When Mo3NbTi2 (C2/m) is calculated with r2SCAN meta-GGA, the mean nearest-neighbour (NN) distance of titanium for a coordination number of 14 is 2.962 angstrom.